Calculated properties

Task: estimate the r2SCAN+rVV10 result for HgCdO2(11-1) (C2/m) deposited on BN(0001) (P63/mmc).
Answer: work per unit area to separate the interface into two free surfaces 0.417 J/m2, shortest nearest-neighbor distance across the interface 1.63 Å and interface dipole -0.307 eV

Task: estimate the r2SCAN+rVV10 result for LaRu2(100) (Fd-3m) deposited on Cu(100) (Fm-3m).
Answer: work per unit area to separate the interface into two free surfaces 2.83 J/m2, shortest nearest-neighbor distance across the interface 2.43 Å and Φ(LaRu2) − Φ(Cu) -0.857 eV